Simulation summary

Q: What does r2SCAN+rVV10 give for the reaction O-H* + HfCl4 → O-HfCl3* + HCl at a full inhibitor layer of bis(dimethylamino)dimethylsilane (bound by SiMe2(NMe2)2 + H* → SiC4H12N* + C2H7N; 2.0 per nm²) on amorphous TiO2 with 4.1×10¹⁴ OH/cm² (1.46 nm² surface unit cell) (remark: not checked against measurements; from a constrained structure, not a true saddle; one patch of a glass that a learned potential made; the products lie above the transition state)?
A: The apparent activation energy relative to the separated reactants is -0.65 eV and the transition-state energy difference between the inhibited and uninhibited surfaces (inhibited − uninhibited, each at its best site) is 0.82 eV.

Task: estimate the ωB97M-V//r2SCAN+rVV10 result for the reaction O-H* + Si(nPr)Cl3 → O-Si(nPr)Cl2* + HCl (Si(nPr)Cl3 = trichloro(propyl)silane) on amorphous Al2O3 with 7.2 OH per nm² (1.11 nm² cell) (remark: r2SCAN+rVV10 missed its lab check on barriers; one patch of a glass that a learned potential made; other bonds change too; the slab has a lower form).
Answer: apparent activation energy relative to the separated reactants -0.82 eV

Q: What does HSE06-D3(BJ)//r2SCAN+rVV10 give for the reaction Ru(tmm)(CO)3 → Ru(tmm)(CO)2* + CO (Ru(tmm)(CO)3 = tricarbonyl(trimethylenemethane)ruthenium) at a full inhibitor layer of benzotriazole (bound by benzotriazole + NH2* → C6H4N3* + NH3; 3.4 per nm²), less one molecule per cell, on a-Si3N4 slab terminated by NH2 (4.3 nm⁻²) and NH (4.3 nm⁻²) (1.16 nm² surface unit cell) (remark: not checked against measurements; an unconfirmed saddle; its edge-sharing tetrahedra may be unusually reactive; one patch of a glass that a learned potential made; the slab has a lower form)?
A: The apparent activation energy relative to the separated reactants is 1.23 eV, the ETS − EIS, with the adsorbed state as initial state (IS) is 1.98 eV and the transition-state energy difference between the inhibited and uninhibited surfaces (inhibited − uninhibited, each at its best site) is 0.39 eV.

Task: estimate the optB88-vdW//r2SCAN+rVV10 result for the reaction O-H* + Ti(NMe2)4 → O-Ti(NMe2)3* + HNMe2 (Ti(NMe2)4 = tetrakis(dimethylamido)titanium) at a full inhibitor layer of acetic acid (bound by AcOH + OH* → C2H3O2* + H2O; 3.4 per nm²) on amorphous SiO2 with 4.1×10¹⁴ OH/cm² (1.45 nm² surface unit cell) (remark: not checked against measurements; from a constrained structure, not a true saddle; one patch of a glass that a learned potential made; the slab has a lower form).
Answer: apparent activation energy relative to the separated reactants -0.01 eV, ETS − EIS, with the adsorbed state as initial state (IS) 0.97 eV and transition-state energy difference between the inhibited and uninhibited surfaces (inhibited − uninhibited, each at its best site) 1.63 eV

Task: estimate the optB88-vdW//r2SCAN+rVV10 result for the reaction RuCpEt(CO)2 → Ru(C5H5)Et(CO)* + CO* (RuCpEt(CO)2 = dicarbonyl(cyclopentadienyl)(ethyl)ruthenium) at a full inhibitor layer of bis(dimethylamino)dimethylsilane (bound by SiMe2(NMe2)2 → SiC6H17N2* + ½ H2; 1.9 per nm²) on bare Ru(0001) (1.57 nm² cell) (remark: not checked against measurements; an unconfirmed saddle; the inhibitors move aside, over an unknown barrier).
Answer: apparent activation energy relative to the separated reactants 0.71 eV, ETS − EIS, with the adsorbed state as initial state (IS) 1.48 eV and transition-state energy difference between the inhibited and uninhibited surfaces (inhibited − uninhibited, each at its best site) 3.27 eV

Q: What does r2SCAN+rVV10 give for the reaction [C2H3O2]* + Hf(NEtMe)4 → NEtMe* + [C2H3O2]Hf(NEtMe)3* (Hf(NEtMe)4 = tetrakis(ethylmethylamido)hafnium) at a full inhibitor layer of acetic acid (bound by AcOH → C2H3O2* + ½ H2; 6.7 per nm²), less one molecule per cell, on bare Cu(111) surface (1.48 nm² surface unit cell) (remark: not checked against measurements; an unconfirmed saddle)?
A: The apparent activation energy relative to the separated reactants is 0.79 eV and the ETS − EIS, with the adsorbed state as initial state (IS) is 1.57 eV.

Task: estimate the r2SCAN+rVV10 result for the reaction O-H* + HfCp2Cl2 → O-Hf(C5H5)2Cl* + HCl (HfCp2Cl2 = dichlorobis(cyclopentadienyl)hafnium) at a full inhibitor layer of acetylacetone (enol) (bound by Hacac + OH* → C5H7O2* + H2O; 3.3 per nm²) on amorphous HfO2 with 6.7×10¹⁴ OH/cm² (1.19 nm² surface unit cell) (remark: not checked against measurements; from a constrained structure, not a true saddle; one patch of a glass that a learned potential made).
Answer: apparent activation energy relative to the separated reactants 2.87 eV, ETS − EIS, with the adsorbed state as initial state (IS) 3.55 eV and transition-state energy difference between the inhibited and uninhibited surfaces (inhibited − uninhibited, each at its best site) 3.42 eV

Q: What does optB88-vdW//r2SCAN+rVV10 give for the reaction Hf(OtBu)4 → C16H35HfO4* + H* (by C-H scission; Hf(OtBu)4 = tetrakis(tert-butoxo)hafnium) at a full inhibitor layer of pyridine (bound by pyridine → C5H4N* + ½ H2; 4.7 per nm²) on bare W(110) surface (1.48 nm² surface unit cell) (remark: not checked against measurements; the inhibitors move aside, over an unknown barrier)?
A: The apparent activation energy relative to the separated reactants is 2.01 eV, the ETS − EIS, with the adsorbed state as initial state (IS) is 3.25 eV, the transition-state energy difference between the inhibited and uninhibited surfaces (inhibited − uninhibited, each at its best site) is 4.36 eV and the reaction energy from the separated reactants to the adsorbed products is 1.52 eV.

Q: What does rev-vdW-DF2 on r2SCAN+rVV10 geometries give for the reaction Si-O + H2 → Si-H + H-O of one molecule with one Si-O bond in organosilicate glass (SiCOH) with CH2 as a quarter of its bridges (modelled as Si32C16O48H32) (lowest found in a search over such bonds) (remark: barely checked against measurements; the glass is a bond-switching model; probably about 0.2 eV too low, to judge by coupled cluster on molecules)?
A: The ETS (vs. free gas + empty glass) is 2.10 eV.

Task: estimate the rev-vdW-DF2//r2SCAN+rVV10 result for the reaction [C4H9O3P]H* + MoO2Cl2 → [C4H9O3P]MoO2Cl* + HCl at a full inhibitor layer of butylphosphonic acid (bound by BuPO3H2 → PC4H10O3* + ½ H2; 5.9 per nm²), less one molecule per cell, on bare Mo(110) (1.54 nm² cell) (remark: not checked against measurements; from a constrained structure, not a true saddle; the reference layer relaxed to a lower form).
Answer: apparent activation energy relative to the separated reactants 1.45 eV

Q: What does rev-vdW-DF2//r2SCAN+rVV10 give for the reaction Ru(tmm)(CO)3 → Ru(tmm)(CO)2* + CO* (Ru(tmm)(CO)3 = tricarbonyl(trimethylenemethane)ruthenium) at a full inhibitor layer of butanethiol (bound by BuSH → C4H9S* + ½ H2; 5.6 per nm²) on clean (100)-oriented TiN surface (1.78 nm² surface unit cell) (remark: not checked against measurements; from a constrained structure, not a true saddle; the inhibitors move aside, over an unknown barrier; the reference layer relaxed to a lower form)?
A: The apparent activation energy relative to the separated reactants is 5.76 eV and the transition-state energy difference between the inhibited and uninhibited surfaces (inhibited − uninhibited, each at its best site) is 6.06 eV.

Q: What does rev-vdW-DF2 on r2SCAN+rVV10 geometries give for the reaction Si-Si + H2O → Si-OH + H-Si of one molecule with one Si-Si bond in hydrogenated amorphous silicon carbide (SiC:H) with 42% H (modelled as Si40C44H60) (at one 2.41 Å bond picked as typical, with the attacked Si bonded to 3 C and 1 Si, and the leaving Si to 3 C and 1 Si at angles of 100°, 104° and 118° to the bond) (remark: barely checked against measurements; the glass is a bond-switching model; probably about 0.2 eV too low, to judge by coupled cluster on molecules; the highest of 2 saddles)?
A: The ETS (vs. free gas + empty glass) is 2.49 eV and the activation energy Ea from the lowest-energy pre-reaction state at the bond is 2.42 eV.